Computed values

When Ca2LaRuO6 in Pc (start: r²SCAN) is calculated with DFT (r²SCAN), the band gap of the r2SCAN run from which G0W0 starts is 1.54 eV.
When Zr$_{5}$CuIn$_{3}$ in P-62m is calculated with DFT-r2SCAN, the largest atomic moment is 0.26 μB, the magnetisation is 0.00 T, the size of the spin polarisation at Fermi level is 0.00 % and the lead of parallel spins over the best other order is -12 meV per magnetic atom.
When the (101) surface plane of dicobalt nitride (Co$_{2}$N) in Pnnm is calculated with DFT-r2SCAN, the surface energy is 1.14 J/m².
When the (10-14) surface of CsTmS2 in R-3m is calculated with r²SCAN+rVV10, the surface energy is 0.48 J/m².
When Ba5Cr5O14 in P-3m1 is calculated with r²SCAN+U, the formation energy is -2.68 eV per atom.
When LiSnI$_{3}$ in Cmc2$_{1}$ is calculated with DFT-HSE06, the computed least direct gap is 3.17 eV, the computed band gap with spin-orbit coupling is 2.72 eV, the density is 4.00 g/cm³ and the energy above competing phases is 14 meV/atom.
When SrCu$_{3}$Mn$_{4}$O$_{12}$ in Im-3 is calculated with Boltzmann equation in the hybrid HSE06, the mean width of the phonons, as a share of their frequency, in HSE06 at 300 K is 0.9 %.
When CaPtSb in Pnma is calculated with DFT-r2SCAN, the density is 8.84 g/cm³, the energy above competing phases is -78 meV/atom, the cohesive energy is 4.51 eV/atom and the states at Fermi level is 0.42 per eV per atom.
We ran DFT-HSE06 on MgSn$_{2}$O$_{5}$ in Cmcm and found that its computed band gap is 3.65 eV.
We ran DFT-HSE06 on Cu2MgIn2S5 in Cm and found that its lattice thermal conductivity along a at 300 K by the Boltzmann equation in HSE06 is 5.01 W/(m K), its lattice thermal conductivity along b at 300 K by the Boltzmann equation in HSE06 is 6.09 W/(m K), its lattice thermal conductivity along c at 300 K by the Boltzmann equation in HSE06 is 5.22 W/(m K), its free path beyond which half of the heat is carried at 300 K by the Boltzmann equation in HSE06 is 156.0 nm, its mean lattice thermal conductivity with one isotope of each element at 300 K by the Boltzmann equation in HSE06 is 5.42 W/(m K) and its share of the heat-carrying phonons' scattering that is by four-phonon collisions at 300 K by the Boltzmann equation in HSE06 is 17.0 %.
We ran the Bethe-Salpeter equation (on r²SCAN's bands) on Mg$_{2}$CdS$_{3}$ in P-3m1 and found that its binding energy of the lowest singlet exciton by the Bethe-Salpeter equation is 0.222 eV, its separation of the lowest singlet from the first that isn't dark is 99 meV and its height of the lowest singlet exciton above the lowest triplet is 35.2 meV.
When SrTe3O8 in C2/c (temperature: 300) is calculated with DFT-HSE06, the lattice thermal conductivity in its best direction at 300 K by the Boltzmann equation in HSE06 is 6.55 W/(m K), the mean lattice thermal conductivity with one isotope of each element at 300 K by the Boltzmann equation in HSE06 is 4.36 W/(m K), the share of the heat-carrying phonons' scattering that is by four-phonon collisions at 300 K by the Boltzmann equation in HSE06 is 4.4 %, the free path beyond which half of the heat is carried at 300 K by the Boltzmann equation in HSE06 is 39.7 nm, the lattice thermal conductivity along a at 300 K by the Boltzmann equation in HSE06 is 3.50 W/(m K) and the lattice thermal conductivity along b at 300 K by the Boltzmann equation in HSE06 is 2.91 W/(m K).